Computed values

Q: What does r2SCAN give for Ni3RhAl6 in Amm2?
A: The mass density is 5.707 g cm⁻³, the nearest-neighbor distance averaged over all atoms is 2.488 Å, the lattice parameter along the a axis is 4.273 Å, the unit-cell parameter b is 4.272 Å, the c lattice constant is 14.05 Å and the average distance d_avg from Ni to the 8 nearest atoms is 2.523 Å.

Task: estimate the HISS result for ordered Ta₀.₂₅Nb₀.₇₅Mo in Pmmm (remark: without LO-TO splitting).
Answer: ω_max(Γ) 264 cm^-1

Task: estimate the MACE-MPA-0 (machine-learned potential) result for L12 NiPt3 in Pm-3m.
Answer: lowest zone-center optical phonon frequency (negative if imaginary) 109.9 cm^-1

Task: estimate the r2SCAN result for GePb₂Si₂C₄Sn in P1 (remark: without LO-TO splitting).
Answer: ω_max(Γ) 733 cm^-1

Task: estimate the r2SCAN result for RhTi₂Mg in P4mm (at 6 GPa).
Answer: lowest zone-center optical phonon frequency (negative if imaginary) 170.4 cm^-1

Q: What does LDA give for ordered MoGe₀.₅Si₁.₅ in Amm2 (remark: doubtful: it includes the strain energy of another functional's geometry)?
A: The formation energy from the elements is -0.47 eV atom⁻¹.

Task: estimate the SOGGA11 result for CuAgAu in I4mm.
Answer: D(E) averaged from about 0.2 eV below to about 0.2 eV above E_F 0.302 states/eV per atom and ⟨v_F⟩ 10.43 10⁵ m/s

Task: estimate the PBEsol result for corundum-type In₂O₃ in R3̄c (-0.75% equibiaxial strain in (112̄0)).
Answer: theoretical energy gap 1.15 eV
Experimentally, unstrained In2O3 (corundum type, R-3c) has a band gap of 3.0 eV (approximate).

Task: estimate the HSE06 result for Na₂KPO₃S in Cm.
Answer: theoretical minimum vertical band gap 5.680 eV

Q: What does PET-OMAD-S (machine-learned potential) give for MgGeN₂ in P3m1?
A: The Voigt–Reuss–Hill shear modulus is 65.02 GPa, the E_Hill is 168.3 GPa, the elastic stiffness coefficient c11 is 235.3 GPa, the elastic stiffness coefficient c12 is 109.6 GPa, the elastic stiffness coefficient c13 is 57.16 GPa and the elastic stiffness coefficient c33 is 307.4 GPa.

Q: What does HSE06+BSE give for thortveitite (Sc₂Si₂O₇) (+1.2% equibiaxial strain in (001))?
A: The exciton binding energy (lowest direct state) is 1.167 eV, the E_opt (first bright exciton) is 5.719 eV and the n(589 nm) with excitonic effects is 1.872.
As measured, unstrained Sc2Si2O7 (thortveitite, C2/m) has a refractive index of 1.756 (single crystal, at 589 nm, least principal value).

Task: estimate the PBEsol+DMFT result for TiAl3-type Ga₃Nb (under uniaxial strain of +1.6% in the [001] direction).
Answer: largest paramagnetic-state d-shell local moment at long times 0.096 μB, highest instantaneous on-site magnetic moment of the d electrons 1.715 μB and quasiparticle mass enhancement factor m*/m_b 1.088